## gas-phase dissociative electron attachment e⁻ + SiMe2(NCO) → SiMe(NCO)⁻ + CH3
ωB97M-V//ωB97X-D3(BJ) results
remark: not checked against measurements
thermochemical reaction threshold ΔE(0 K): 1.55 eV

## Mo [Im-3m], interstitial Br, most stable site, Br taken from Br2 gas
PBEsol on rescaled r2SCAN geometries results
remark: not checked against measurements; the small cell strains the interstitial, raising its energy
E_sol (no ZPE): 8.04 eV
impurity solution energy after r2SCAN zero-point correction: 8.08 eV

## Ru(hfac)2(CO) adsorbed on Ru(0001), hfac: hexafluoroacetylacetonate
optB88-vdW//rev-vdW-DF2 results
remark: the same calculation in rev-vdW-DF2 missed its lab check
formation energy (reference states: Ru(s), CH4(g), H2O(g), HF(g), H2(g)): 16.59 eV

## tetragonal tantalum trialuminide [I4/mmm], (101) slab, outer planes as cut: Al/Al/Ta/Al at depths of 0.0/0.9/1.8/2.6 Å, axes: 3.8 × 3.8 × 8.6 Å
r2SCAN+rVV10//rev-vdW-DF2 results
remark: not checked against measurements
workfunction: 3.9 eV
observed: Al3Ta (phase not stated): work function = 3 eV (1500 K, approximate)

## freestanding (010)-oriented HfO2 thin film 6 cation layers thick, cut from the ferroelectric orthorhombic Pca2_1 phase, peroxide-type oxygen adsorption on both sides, 1 O per side per 26 Å² cell, polar c-axis
r2SCAN+rVV10 results
remark: not checked against measurements
ECoN in cation layer 1 from the surface (mean of both sides): 6.0
ECoN in cation layer 2 from the surface (mean of both sides): 6.2
ECoN in cation layer 3 from the surface (mean of both sides): 6.8

## amorphous multicomponent oxide with In, Ga and Zn cations in a mole ratio of 3:1:1, O atom (bonded to 2 In and 1 Ga; 2.76 Å from the defect) at an O vacancy holding two H (charge 0; as two H on metals; the missing O was bonded to 3 In and 1 Ga; nearest metals Ga at 1.8 Å, In at 2.3 Å, In at 2.7 Å, In at 2.7 Å and In at 3.4 Å)
r2SCAN meta-GGA results
remark: such values missed their lab check; a learned potential made the glass
C_Q(¹⁷O): 6.68 MHz
η (EFG): 0.47

## 4H-silicon carbide, C-site Br (Br_C), substitutional site 2b, coordination number 4 with Si ligands, mean bond length at the site 1.88 Å
DD-RSH-CAM results
(+3/+2) defect level above the top of the valence band: 1.90 eV
(+3/+2) defect level below the bottom of the conduction band: 1.44 eV
(0/-1) defect level above the top of the valence band: 2.90 eV
(0/-1) defect level below the bottom of the conduction band: 0.44 eV

## chlorine incorporated at one Al lattice site 5.8 Å beneath the RuAl(100) surface (Al-terminated)
BEEF-vdW on rescaled rev-vdW-DF2 geometries results
remark: the same calculation in rev-vdW-DF2 missed its lab check on pure metals
substitutional formation energy E_f (μ_Cl from gaseous HCl minus 1/2 H2, μ_Al from bulk solid Al): 5.17 eV

## gaseous WMe4, name: tetramethyltungsten
ωB97M-V//ωB97X-D3(BJ) results
W 5d contribution to the orbital from which the electron is removed in vertical ionisation: 86 %
H 1s contribution to the orbital from which the electron is removed in vertical ionisation: 11 %
root-mean-square radius of the orbital emptied on vertical ionisation: 1.5 angstrom

## gaseous Co(SiCl3), name: (trichlorosilyl)cobalt
PBE0-D3(BJ)//ωB97X-D3(BJ) results
remark: not checked against measurements; a ground state's spin is unsure
adiabatic IE with rearrangement upon ionization: 7.88 eV
EA (adiabatic): 1.62 eV
vertical photodetachment energy of the anion: 1.85 eV

## (Ca, Zr)-codoped GaN in the rocksalt structure (8.33% and 8.33% of cation sites, respectively), zero external stress, random alloy modelled by one Ga40Ca4Zr4N48 SQS
r2SCAN+rVV10 results
effective coordination number (ECN) of N: 4.4
mean bond distance of N to its bonded neighbours: 2.065 angstrom

## reaction H2* → 2 H* on Si-terminated tetragonal MoSi2(112) precovered with 14.5 O per nm², periodic surface cell of 1.24 square nanometres
harmonic transition-state theory on RPBE//rev-vdW-DF2 results
remark: the layer has a lower arrangement that the search missed; the surface itself rearranges; may include a further rebuilding of the surface
log10 γ (reaction probability per gas-phase collision with the surface, no blocking by the layer, 300 °C): -14.2

## isolated system of one neutral cobalt atom and one neutral rhenium atom, lowest electronic state found, head-on collision, vs. center-of-mass energy
scalar-relativistic MP2 results
remark: not checked against measurements; lacks spin-orbit coupling, which matters here
apsis of the collision at 100 eV: 1.054 angstrom

## amorphous Si3N4 with 4.3 NH2 and 4.3 NH per nm², tetrakis(ethylmethylamido)hafnium adsorbed on a full inhibitor layer of acetic acid (bound by AcOH + NH2* → C2H3O2* + NH3; 4.3 per nm²), 1.16 nm² cell
transition-state theory on ωB97M-V//r2SCAN+rVV10 results
remark: not checked against measurements; crowded by its periodic images; one patch of a glass that a learned potential made; the slab has a lower form; with estimated vibrations
Arrhenius activation energy of molecular desorption at 250 °C: 1.01 eV
log10(k_des/s⁻¹) for molecular desorption at 150 °C: 8.4
log10(k_des/s⁻¹) for molecular desorption at 250 °C: 10.7
log10(k_des/s⁻¹) for molecular desorption at 350 °C: 12.3

## cubic carbon [Fd-3m], nitrogen-vacancy (NV) center (V_C–N_C), charge -1, spin 1, about C3v symmetry, nucleus: C with 4 C at 1.50 to 1.56 Å, 1.5 Å from the atom with the most spin, mean of 6 alike
PBEsol on HSE06 geometries results
A_iso(¹³C): -5.10 MHz
¹³C anisotropic hyperfine parameter b (A∥ = a + 2b): 1.06 MHz
local spin population from Voronoi analysis: 0.009 electrons

## alpha-quartz silica [P3_221], complex of Si-site Mg and Si-site C (Mg_Si–C_Si), charge -2, atom: C with 4 O at 1.28 to 1.46 Å, part of the defect
r2SCAN ΔSCF results
remark: such values missed their lab check
C 1s core-level shift with respect to C_Si in the 0 charge state: -2.88 eV
initial-state component of the C 1s XPS chemical shift, referenced to carbon substituting for silicon in the 0 charge state: -2.88 eV
final-state contribution to the C 1s core-level shift relative to C on the Si site in charge state 0: 0.00 eV